Simulation summary

r²SCAN+U predicts that triclinic Ca2Mn9O13 [P-1, triclinic] has a G-modulus of 54.0 GPa, an E of 142 GPa, a Poisson's ratio ν of 0.32, a theoretical density of 4.84 g/cm3, a hydrostatic bulk modulus of 125 GPa and a universal anisotropy index (5G_V/GR + KV/KR − 6) of 0.46.

r2SCAN gives orthorhombic Zr3AuC [Cmcm, orthorhombic] a G-modulus of 72.8 GPa, an E of 188 GPa, a Poisson's ratio ν of 0.29, a theoretical density of 8.83 g/cm3, a hydrostatic bulk modulus of 148 GPa and a universal anisotropy index (5G_V/GR + KV/KR − 6) of 0.19.

r2SCAN gives SrCa2Ag3 [P4/mmm] a G-modulus of 15.8 GPa, an E of 41.6 GPa, a Poisson's ratio ν of 0.31, a theoretical density of 5.13 g/cm3, a hydrostatic bulk modulus of 36.9 GPa and a universal anisotropy index (5G_V/GR + KV/KR − 6) of 0.04.

r²SCAN+rVV10 gives orthorhombic LaAuS2 [Pnnm, orthorhombic] a G-modulus of 18.9 GPa, an E of 50.9 GPa, a Poisson's ratio ν of 0.35, a theoretical density of 6.59 g/cm3, a hydrostatic bulk modulus of 53.1 GPa and a universal anisotropy index (5G_V/GR + KV/KR − 6) of 1.8.